Calculated properties

tetragonal W2NbTa3 in P4/mmm by DFT-HSE06 → calculated electronic band gap 0.0 eV
Pb2Sn2HgTe5 in Cm by r²SCANh → calculated electronic band gap 0.7 eV
monoclinic SnZnSb2 in Cm by DFT-HSE06 → calculated electronic band gap 0.0 eV; vs measured: SnZnSb2 (chalcopyrite, I-42d): band gap 0.4 eV (298 K)
Ga5AlAs6 in P31m by HSEsol → calculated electronic band gap 1.4 eV